Compound & Case & Theory & Remark & Result \\
\hline
Co growth on Co(0001) by thermal ALD with Co(tmeda)Cl$_{2}$ and O$_{2}$ pulses, in that order & doses: 10 Pa for 2 s then 100 Pa for 10 s, with 5 s purges, tmeda: tetramethylethylenediamine & a mean-field microkinetic model on rev-vdW-DF2 (worse than guessing on published processes) & this model missed its lab check; may miss an oxide, with no Hubbard U; the model has no sink for the precursor's carbon, so any that stays limits growth; no growth of Co, with solid C favoured; that may be false, as this functional puts deposition too far uphill & net Co growth per cycle (100 °C) 0.00 atoms/nm²; net Co growth per cycle (200 °C) 0.00 atoms/nm² \\
thermal ALD CoSi$_{2}$ film deposited on the cobalt/silicon-terminated (110) face of CoSi$_{2}$ by pulsing Co(Me-amd)2 first and SiH$_{3}$CH$_{3}$ second & doses: 10 Pa for 2 s then 100 Pa for 10 s, with 5 s purges, Me-amd: N,N'-dimethylacetamidinate & a mean-field microkinetic model on rev-vdW-DF2 (worse than guessing on published processes) & this model missed its lab check; the model has no sink for the precursor's carbon, so any that stays limits growth; no growth of CoSi2, with solid C favoured; that may be false, as this functional puts deposition too far uphill & net Co growth per cycle (400 °C) 0.00 atoms/nm²; net Si growth per cycle (400 °C) 0.00 atoms/nm² \\